DFT results

rev-vdW-DF2//r²SCAN+rVV10 run on amorphous Si3N4 with 4.3 NH2 and 4.3 NH per nm², reaction N-H* + Hf(OiPr)4 → N-Hf(OiPr)3* + iPrOH (Hf(OiPr)4 = tetraisopropoxohafnium) at a full inhibitor layer of acetylacetone (enol) (bound by Hacac + NH2* → C5H7O2* + NH3; 3.4 per nm²), less one molecule per cell,, 1.16 nm² cell (remark: not checked against measurements; from a constrained structure, not a true saddle; its edge-sharing tetrahedra may be unusually reactive; one patch of a glass that a learned potential made; the slab has a lower form) finished: apparent activation energy relative to the separated reactants = 1.86 eV, E_TS(inhibited) − E_TS(uninhibited), each at its best site = 2.74 eV